## PtSi<sub>3</sub>P<sub>2</sub> in P1, No. 1, carriers: electrons
HSE06 with spin-orbit coupling where it matters, at 300 K results
HSE06 electron DOS mass: 0.37 mₑ